Computed values

## GaCuPt2Sr [I-4m2], Cd-for-Cu substitution, 1-in-5 replacement
SevenNet-0 (machine-learned potential) results
energy of substitution: -0.20 eV

## La4GeAs2 [I-42d], Cu substituting for Ge, 1 in 4
r2SCAN results
energy of substitution: 2.32 eV

## zinc-blende BeSe, Ge-for-Se substitution, 1-in-27 replacement
PET-OMat-S (machine-learned potential) results
energy of substitution: 4.54 eV

## ordered SnS1.5Te0.5 [P3m1], Ge-for-Sn substitution (next to 3 S and 3 Te), 1-in-8 replacement
LDA results
remark: doubtful: it includes the strain energy of another functional's geometry
energy of substitution: 0.42 eV

## PtCu3 [Pm-3m], Zr substituting for Pt, 1 in 8
r2SCAN results
energy of substitution: 0.64 eV

## CuYBC [P4/nmm], Mn-for-Cu substitution, 1-in-8 replacement
HSE06 results
remark: doubtful: a missing or small moment may come from starting with too little spin, or none
energy of substitution: 1.63 eV

## BaCaMg [C2/m], La substituting for Ca, 1 in 12
SevenNet-0 (machine-learned potential) results
energy of substitution: 0.31 eV

## 2H-WSe2, Hf-for-W substitution, 1-in-8 replacement
r2SCAN results
remark: doubtful: it includes the strain energy of another functional's geometry
energy of substitution: -1.08 eV

## ZnAu5Pd2 [Pbam], Ni-for-Au substitution (site 3 of 3), 1-in-20 replacement
r2SCAN results
energy of substitution: 0.57 eV

## Co4Ga3Ge [P4/mmm], Ni substituting for Co (8-fold site), 1 in 16
PBEsol results
energy of substitution: -0.11 eV

## V4SrO10 [P-1], Pd-for-vanadium substitution (site 2 of 4), 1-in-8 replacement
r2SCAN+D3(BJ)-ATM results
energy of substitution: 7.90 eV

## Zr3Sb4 [I4/mmm], Nb-for-Zr substitution (14-fold site), 1-in-15 replacement
r2SCAN results
energy of substitution: 1.66 eV

## Al2HgSeTe3 [P1], S-for-Se substitution, 1-in-5 replacement
r2SCAN results
energy of substitution: -0.23 eV

## Al4Ga4Te3Se5 [P3m1], As-for-Te substitution (site 1 of 3), 1-in-9 replacement
r2SCAN+D3(BJ) results
remark: doubtful
energy of substitution: 0.98 eV

## CdI2-type SnSe2, Li-for-Sn substitution, 1-in-9 replacement
HSE06 results
remark: doubtful: it includes the strain energy of another functional's geometry
energy of substitution: 2.79 eV

## monoclinic Pt3Si, Sb-for-Si substitution, 1-in-8 replacement
r2SCAN results
energy of substitution: 1.92 eV

## CaF2-type Al2Pt, Sb-for-Al substitution, 1-in-16 replacement
HSE06 results
energy of substitution: 0.82 eV

## Mo4W2C5Si [P3m1], Sn-for-Si substitution, 1-in-4 replacement
r2SCAN+SOC results
remark: doubtful: it includes the strain energy of another functional's geometry
energy of substitution: 2.17 eV

## Cu5Mo [P4/mmm], Au-for-Cu substitution (site 2 of 3), 1-in-45 replacement
PBEsol results
energy of substitution: -0.03 eV

## Cd7STe6 [R3m], Ga-for-Cd substitution (site 5 of 7), 1-in-21 replacement
PBEsol+D3(BJ) results
remark: doubtful: it includes the strain energy of another functional's geometry
energy of substitution: 0.53 eV

## In4NPAs2 [Pm], O substituting for P, 1 in 4
MS0 results
remark: doubtful: it includes the strain energy of another functional's geometry
energy of substitution: -1.78 eV

## MgMn2Rh3 [P4/mmm], Sn substituting for Mg, 1 in 4
PBEsol results
energy of substitution: -0.74 eV

## rock-salt ScS, K-for-Sc substitution, 1-in-16 replacement
PET-OMat-S (machine-learned potential) results
energy of substitution: 1.65 eV

## Zn2AgSc [Fm-3m], Hf-for-Sc substitution, 1-in-8 replacement
PBEsol results
energy of substitution: 0.70 eV